crystal	system	method	remark	smallest bonded Al–N distance [Å]	maximum Al–N bond length [Å]	bond length between surface Al and adsorbate Cl [Å]
AlN (0001) face with adsorbed fluorine (F/top-layer Al atomic ratio = 0.75)	surface Al atom (bonded to 3 N, and to Cl of the adsorbate; 1.8 Å below the adsorbate-free surface's top heavy atom) beside reacted AlCl3 (split into AlCl2 (on Al and F) and Cl (on Al)), adsorbate coverage of 1.00 per nm²	r2SCAN+rVV10	the slab has an unscreened polarization field; other products may be lower	1.86	1.89	2.30